DFT results

Within PBEsol, tetragonal Nb2Ge in I4/mcm, no. 140 is found to have an elastic constant C33 of 277.7 GPa, an elastic constant C44 of 108.0 GPa, a Poisson's ratio (Hill average) of 0.287, a longitudinal speed of sound in a polycrystal of 6.112 km/s, a transverse speed of sound in a polycrystal of 3.342 km/s and an elastic Debye temperature of 434.5 K.
Within r2SCAN, tetragonal Rh8Ge in I4/mmm, no. 139 is found to have an elastic constant C33 of 366.5 GPa, an elastic constant C44 of 132.1 GPa, a Poisson's ratio (Hill average) of 0.338, a longitudinal speed of sound in a polycrystal of 5.709 km/s, a transverse speed of sound in a polycrystal of 2.824 km/s and an elastic Debye temperature of 393.7 K.
Ti4Ni3 in P6/mmm was studied in r2SCAN, where its elastic constant C33 equals 268.0 GPa, its elastic constant C44 equals 58.36 GPa, its Poisson's ratio (Hill average) equals 0.285, its longitudinal speed of sound in a polycrystal equals 6.555 km/s, its transverse speed of sound in a polycrystal equals 3.591 km/s and its elastic Debye temperature equals 499.9 K.
tetragonal Ba2MgZnN in P4/mmm, no. 123 was studied in PBEsol, where its elastic constant C33 equals 96.99 GPa, its elastic constant C44 equals 24.81 GPa, its Poisson's ratio (Hill average) equals 0.252, its longitudinal speed of sound in a polycrystal equals 3.886 km/s, its transverse speed of sound in a polycrystal equals 2.237 km/s and its elastic Debye temperature equals 248.2 K.
trigonal Zr3Se2Te4 in P-3m1, no. 164 was studied in HSE06+D3(BJ), where its elastic constant C33 equals 65.47 GPa, its elastic constant C44 equals 25.90 GPa and its Poisson's ratio (Hill average) equals 0.186.
Within PBEsol, tetragonal TaIr3Ga2 in P4/mmm, no. 123 (at 5 gigapascals) is found to have an elastic constant C33 of 409.4 GPa, an elastic constant C44 of 135.3 GPa, a Poisson's ratio (Hill average) of 0.315, a longitudinal speed of sound in a polycrystal of 5.075 km/s, a transverse speed of sound in a polycrystal of 2.637 km/s and an elastic Debye temperature of 364.0 K.
Within PBEsol, tetragonal Ru3IrNiAl5 in P4mm, no. 99 is found to have an elastic constant C33 of 358.8 GPa, an elastic constant C44 of 124.4 GPa, a Poisson's ratio (Hill average) of 0.271, a longitudinal speed of sound in a polycrystal of 6.454 km/s, a transverse speed of sound in a polycrystal of 3.619 km/s and an elastic Debye temperature of 510.9 K.
Within PBEsol, trigonal CdMg5Se6 in P3m1, no. 156 is found to have an elastic constant C33 of 77.50 GPa, an elastic constant C44 of 13.08 GPa, a Poisson's ratio (Hill average) of 0.360, a longitudinal speed of sound in a polycrystal of 4.310 km/s, a transverse speed of sound in a polycrystal of 2.017 km/s and an elastic Debye temperature of 226.8 K.
Within HSE06, tetragonal Zr3MoC4 in I4/mmm, no. 139 is found to have an elastic constant C33 of 554.8 GPa, an elastic constant C44 of 177.3 GPa, a Poisson's ratio (Hill average) of 0.206, a longitudinal speed of sound in a polycrystal of 8.566 km/s, a transverse speed of sound in a polycrystal of 5.214 km/s and an elastic Debye temperature of 748.1 K.
tetragonal KMg4Bi3 in P4/mmm, no. 123 was studied in PBEsol, where its elastic constant C33 equals 36.83 GPa, its elastic constant C44 equals 2.72 GPa and its Poisson's ratio (Hill average) equals 0.337.
rhombohedral In4C3 in R-3m, no. 166 was studied in PBEsol, where its elastic constant C33 equals 167.3 GPa, its elastic constant C44 equals 53.27 GPa, its Poisson's ratio (Hill average) equals 0.277, its longitudinal speed of sound in a polycrystal equals 5.081 km/s, its transverse speed of sound in a polycrystal equals 2.820 km/s and its elastic Debye temperature equals 365.7 K.
hexagonal Sc4GaC2Bi in P-6m2, no. 187 was studied in r2SCAN, where its elastic constant C33 equals 179.3 GPa, its elastic constant C44 equals 49.97 GPa, its Poisson's ratio (Hill average) equals 0.238, its longitudinal speed of sound in a polycrystal equals 5.641 km/s, its transverse speed of sound in a polycrystal equals 3.309 km/s and its elastic Debye temperature equals 416.6 K.
cubic LaSi3 in Pm-3m, no. 221 was studied in LDA, where its elastic constant C33 equals 144.5 GPa, its elastic constant C44 equals 65.34 GPa, its highest zone-centre vibration of the computed cell equals 272.5 cm⁻¹, its Poisson's ratio (Hill average) equals 0.234, its longitudinal speed of sound in a polycrystal equals 5.772 km/s and its transverse speed of sound in a polycrystal equals 3.402 km/s.
Within r2SCAN, AgAlS2 in P42/m is found to have an elastic constant C33 of 63.65 GPa, an elastic constant C44 of 2.93 GPa, a Poisson's ratio (Hill average) of 0.255, a longitudinal speed of sound in a polycrystal of 2.476 km/s, a transverse speed of sound in a polycrystal of 1.420 km/s and an elastic Debye temperature of 155.8 K.
tetragonal CdCu8 in I4/mmm, no. 139 was studied in r2SCAN, where its elastic constant C33 equals 175.6 GPa, its elastic constant C44 equals 74.33 GPa, its Poisson's ratio (Hill average) equals 0.355, its longitudinal speed of sound in a polycrystal equals 4.718 km/s, its transverse speed of sound in a polycrystal equals 2.237 km/s and its elastic Debye temperature equals 323.9 K.
SbGaCl6 in R-3 was studied in HSE06, where its elastic constant C33 equals 59.16 GPa, its elastic constant C44 equals 27.06 GPa, its Poisson's ratio (Hill average) equals 0.204, its longitudinal speed of sound in a polycrystal equals 3.815 km/s, its transverse speed of sound in a polycrystal equals 2.327 km/s and its elastic Debye temperature equals 262.0 K.
Within PBEsol, YSc4GaN6 in P3m1 (on the lattice of YSc4InN6) is found to have an elastic constant C33 of 368.3 GPa, an elastic constant C44 of 80.73 GPa, a Poisson's ratio (Hill average) of 0.267, a longitudinal speed of sound in a polycrystal of 7.685 km/s, a transverse speed of sound in a polycrystal of 4.335 km/s and an elastic Debye temperature of 629.0 K.
Within BLYP+D3(BJ), tetragonal CsAuC2 in P42/mmc, no. 131 is found to have an elastic constant C33 of 18.30 GPa, an elastic constant C44 of 1.20 GPa and a Poisson's ratio (Hill average) of 0.318.
rhombohedral NbW6Al in R-3m, no. 166 was studied in PBEsol, where its elastic constant C33 equals 451.0 GPa, its elastic constant C44 equals 96.71 GPa, its Poisson's ratio (Hill average) equals 0.325, its longitudinal speed of sound in a polycrystal equals 5.077 km/s, its transverse speed of sound in a polycrystal equals 2.587 km/s and its elastic Debye temperature equals 344.4 K.
Within r2SCAN, tetragonal HfTaGe in I4/mmm, no. 139 is found to have an elastic constant C33 of 334.8 GPa, an elastic constant C44 of 83.80 GPa and a Poisson's ratio (Hill average) of 0.301.
Within r2SCAN, tetragonal YCuC in P42/mmc, no. 131 is found to have an elastic constant C33 of 205.2 GPa, an elastic constant C44 of 41.24 GPa, a Poisson's ratio (Hill average) of 0.306, a longitudinal speed of sound in a polycrystal of 5.884 km/s, a transverse speed of sound in a polycrystal of 3.108 km/s and an elastic Debye temperature of 412.3 K.
Within PBEsol, V5Ru3 in P4/mmm is found to have an elastic constant C33 of 417.7 GPa, an elastic constant C44 of 103.2 GPa, a Poisson's ratio (Hill average) of 0.321, a longitudinal speed of sound in a polycrystal of 6.716 km/s, a transverse speed of sound in a polycrystal of 3.446 km/s and an elastic Debye temperature of 488.6 K.
Within r2SCAN, Hf3ZrC2Te2 in P3m1 is found to have an elastic constant C33 of 288.4 GPa, an elastic constant C44 of 113.1 GPa, a Poisson's ratio (Hill average) of 0.220, a longitudinal speed of sound in a polycrystal of 5.172 km/s, a transverse speed of sound in a polycrystal of 3.099 km/s and an elastic Debye temperature of 391.5 K.
Within HSE06, tetragonal VRe7 in P4/mmm, no. 123 is found to have an elastic constant C33 of 537.1 GPa, an elastic constant C44 of 210.4 GPa, a Poisson's ratio (Hill average) of 0.300, a longitudinal speed of sound in a polycrystal of 5.617 km/s, a transverse speed of sound in a polycrystal of 3.004 km/s and an elastic Debye temperature of 410.3 K.